Calculations on vacancy-mediated F diffusion on the O sublattice in rhombohedral LaAlO<sub>3</sub> (path: the lowest for long-range travel, charge +1) with PBEsol (remark: rough, as the host's stress is far from linear; a rival form or path lies close; the pair may not be bound; an unconfirmed saddle; not checked against measurements) yield a lowest eigenvalue of the saddle-point elastic dipole tensor relative to the orientation-averaged ground state (positive for lattice expansion) of 0.2 eV, a middle eigenvalue of ΔP = P<sub>saddle</sub> − ⟨P<sub>ground</sub> state⟩, with ⟨ ⟩ the average over orientations (positive for lattice expansion) of 9.4 eV and a largest eigenvalue of ΔP<sub>ij</sub> = P<sub>ij</sub>(saddle) − ⟨P<sub>ij</sub>(ground state)⟩ averaged over orientations (positive for lattice expansion) of 14.2 eV.
Calculations on the Sc-vacancy pair (Sc<sub>Hf</sub>–V<sub>O</sub>) in ordered Hf<sub>0.5</sub>Zr<sub>0.5</sub>O<sub>2</sub> (Pc) (ordered alloy, lowest-energy configuration for each charge state) with HSE06 (remark: not checked against measurements) yield a lowest principal value of the defect elastic dipole, q = +1, Fermi energy at the valence-band maximum (expansion positive) of -5.3 eV, an intermediate principal double-force moment of the defect (elastic dipole, positive = expansive), charge +1, Fermi level at the top of the valence band of 2.4 eV and a P<sub>max</sub>(q = +1, E<sub>F</sub> = E<sub>VBM</sub>), largest eigenvalue of the elastic dipole tensor (positive = expansion) of 4.2 eV.
Calculations on an O atom (neighbours Ga at 1.85 Å (which has 4 O), Ga at 1.86 Å (4 O), Zn at 2.03 Å (4 O); 3.43 Å from the defect) at an O vacancy (charge 0; the missing O was bonded to 1 In, 1 Ga and 1 Zn; nearest metals In at 1.3 Å, Ga at 1.7 Å, Zn at 3.2 Å, In at 3.4 Å and Zn at 3.5 Å) in In-Ga-Zn oxide (amorphous, 1:2:1 metal atomic ratio) (1 eV broadening, energies calibrated against the measured ZnO peak) with LAK with a full core hole on r2SCAN geometries (remark: not checked against measurements; a learned potential made the glass; includes a lasting rearrangement of the glass) yield an O K-edge absorption intensity at the top of peak 1 of 2 (as a cross section) of 1.28 Mb and an O K-edge absorption cross section at the 2nd of 2 peaks of 0.86 Mb.
Calculations on the etch step (*O)3Si(OSi(CH3)3) + HF(g) + HF(g) → (*O)2SiF(OSi(CH3)3) + *OH + HF(g) (HF breaking the Si-O back bond, with a second HF as the proton's relay) on silylated a-SiO<sub>2</sub> (OSiMe3: 2.1 nm⁻², OH: 2.1 nm⁻²) (at the silicon atom originally bound to oxygen at 1.60, 1.60, 1.66 and 1.66 Å, with the 1.66 Å bond being cleaved, 1.45 nm² slab model) with RPBE//r2SCAN+rVV10 (remark: r2SCAN+rVV10 missed its lab check on barriers; one patch of a glass that a learned potential made; one site of one small amorphous model; the reference surface relaxed to a lower form) yield an activation energy from the adsorbed state of 1.40 eV, an E<sub>TS</sub> (relative to separated reactants) of 0.75 eV and a backward barrier from the surface-bound products of 1.22 eV.
Calculations on C at the Cd position in ordered Mg<sub>0.75</sub>Cd<sub>0.25</sub>Te (P-43m) (alloy with ordered site occupancies) with HSE06 (remark: spin-orbit coupling matters here, and is left out; the host's gap may be too narrow) yield a (-/2-) double acceptor level above the valence band of 2.41 eV and a (-/2-) double acceptor level below the conduction band of 0.34 eV.
With RPBE, we obtain for the O-Ti pair (O<sub>S</sub>–Ti<sub>Mo</sub>) in 2H-MoS<sub>2</sub> (2H polytype, at the measured lattice, charge -2, Cs symmetry, local vibrational mode: the 3rd highest of 3, mostly of atoms other than the defect's O, in a phonon gap) (remark: its lab check passed, but had no case like this) a harmonic vibrational frequency of 254 1/cm.
Calculations on the aqueous cleavage of the Ti-N bond of Ti(OH)3-NHTi(OH)3 (a cluster model of the oxidised surface of a nitride of Ti) by NH2OH (by its O) (3 additional explicit water molecules, 1 M etchant, pathway in which the metal first binds the incoming group) with ωB97M-V/SMD//B3LYP-D4 (remark: this method missed its lab check; rough, as its top isn't a saddle; the metal has fewer neighbors than in many solids, so may react far more easily than its film; the metal may hold too few waters; ωB97M-V's barriers on metals are below measured ones; forms with a further bridge, which can be much lower, were left out) yield a ΔE‡_elec(gas) contribution to ΔG‡ (25 °C) of 59.4 kJ/mol, a continuum solvation contribution to ΔG‡ at 25 °C of -34.7 kJ/mol, a vibrational zero-point term in the activation Gibbs energy at T = 25 °C of -7.4 kJ/mol, a ΔH‡_thermal (25 °C, excl. ZPE) of -1.4 kJ/mol and a −TΔS‡ at 25 °C of 2.6 kJ/mol.
Calculations on a near-interface Si dangling-bond defect backed by one Si and two O in SiO<sub>2</sub> on Si(111) (1.4 Å into the amorphous SiO2 from interface 1, total charge 0, reaction: Si• + NH3 → Si-NH2 + H) with LC-ωPBE (remark: one path at one site in one model; the bonds that change differ from those named; the released atom ends up bonded, not free; only one step of a longer route, starting from an intermediate; not checked against measurements) yield a relative energy of the transition state (zero: separated neutral dangling bond and NH<sub>3</sub> gas molecule) of -0.13 eV.
Calculations on HF<sub>2</sub>⁻ attack on the Si-Si bond of Si(OH)<sub>3</sub>-SiH<sub>2</sub>PH<sub>2</sub> in water (cluster model of P-doped silicon) (3 additional explicit H₂O, etchant at 1 mol L⁻¹, associative reaction path) with LC-ωPBE-D3(BJ)/SMD//B3LYP-D4 (remark: this method missed its lab check; the change with temperature is unreliable) yield a base-10 logarithm of the per-bond Eyring rate in s⁻¹ at 80 °C and an etchant concentration of 1 mol L⁻¹ of -0.3.
Calculations on one HF molecule in borosilicate glass with four B to 15 Si (modelled as Si30B8O72) (at one cell's bottleneck, in a ring of 8 Si and 8 O atoms, centred 1.85 Å from the nearest atom of the undisturbed glass, closest contact H to O 1.63 Å) with r2SCAN+rVV10 (remark: not checked against measurements; the glass is a bond-switching model) yield a permeation barrier (highest point on the lowest-barrier path through the glass, relative to the free gas) of -0.06 eV, an energy barrier for diffusion along the easiest path through the glass (highest point minus lowest-energy site) of 0.51 eV and a permeation-barrier zero-point correction ΔE<sub>ZPE</sub> of 0.08 eV.
Calculations on gaseous ScH(NMe2)2 (name: bis(dimethylamido)hydridoscandium) with ωB97X-D3(BJ) yield a distance from the scandium centre to a ligand hydrogen atom of 1.871 Å, a distance from the scandium centre to a ligand nitrogen atom of 1.973 Å, a H-Sc-N bond angle of 120 deg and a N–Sc–N angle of 121 deg.
With r2SCAN on r2SCAN+rVV10 geometries, we obtain for a C atom (bonded to 2 H, C and Si) of intact adsorbed (3-aminopropyl)triethoxysilane on bare Ru(0001) (coverage 0.63 per nm²) a ground-state Bader charge of C of -0.81 e, a final-state Bader charge of C, including the core-hole charge of -1.45 e and a number of electrons gained by the adsorbate on core-hole formation from Bader analysis, which overestimates the charge transfer of 0.50.